{"compound": "Ga2SiO5", "space_group": "No. 62", "method": "MACE-MPA-0 (machine-learned potential)", "min. optical phonon freq. at Γ (imag. as negative) [cm-1]": 84.63}
{"compound": "Cs4HfGeCl12", "space_group": "R-3m", "method": "PET-OMat-S (machine-learned potential)", "min. optical phonon freq. at Γ (imag. as negative) [cm-1]": 21.90}
{"compound": "PbZn2Ge2", "space_group": "No. 139", "method": "SevenNet-0 (machine-learned potential)", "min. optical phonon freq. at Γ (imag. as negative) [cm-1]": -45.95}
{"compound": "cubic silicon nitride", "system": "biaxially strained by +0.5% in the (001) plane", "method": "GGA-PBE", "min. optical phonon freq. at Γ (imag. as negative) [cm-1]": 298.2, "orientationally averaged electronic relative permittivity εr,∞": 5.316, "orientationally averaged refractive index in the long-wavelength limit": 2.306, "optical birefringence (extraordinary minus ordinary)": -0.008, "measured": "unstrained Si3N4 (amorphous): electronic permittivity 3.8, refractive index 2.02 (at 633 nm)"}
{"compound": "CdBe4S3Se2", "space_group": "No. 160", "method": "GGA-PBEsol", "min. optical phonon freq. at Γ (imag. as negative) [cm-1]": 45.58, "orientationally averaged electronic relative permittivity εr,∞": 5.982, "orientationally averaged refractive index in the long-wavelength limit": 2.446, "optical birefringence (extraordinary minus ordinary)": 0.085}
{"compound": "dolomite-type CdMgC2O6", "method": "GGA-PBEsol", "min. optical phonon freq. at Γ (imag. as negative) [cm-1]": 132.2, "orientationally averaged electronic relative permittivity εr,∞": 3.123, "orientationally averaged refractive index in the long-wavelength limit": 1.767, "optical birefringence (extraordinary minus ordinary)": -0.232}
{"compound": "In3GaSe3S", "space_group": "No. 156", "method": "PBE+D3(BJ)", "min. optical phonon freq. at Γ (imag. as negative) [cm-1]": 18.59}
{"compound": "quartz (silicon dioxide)", "space_group": "No. 152", "system": "biaxially strained by -1% in the (0001) plane", "method": "BKS (force field)", "min. optical phonon freq. at Γ (imag. as negative) [cm-1]": 174.5}
{"compound": "TaAs", "space_group": "P-6m2", "system": "-3% biaxial strain in the (0001) plane", "method": "PET-MAD-S 1.6 (machine-learned potential)", "min. optical phonon freq. at Γ (imag. as negative) [cm-1]": 244.1}
{"compound": "L10 TiGa", "system": "under biaxial strain of +2.4% in the (001) plane, other dimensions fixed", "method": "r²SCAN", "min. optical phonon freq. at Γ (imag. as negative) [cm-1]": 190.6}
{"compound": "Al2NP", "space_group": "No. 115", "method": "PET-MAD-S 1.6 (machine-learned potential)", "min. optical phonon freq. at Γ (imag. as negative) [cm-1]": 131.4}
{"compound": "GeSi4C5", "space_group": "No. 160", "method": "GFN1-xTB (tight binding)", "min. optical phonon freq. at Γ (imag. as negative) [cm-1]": 115.7}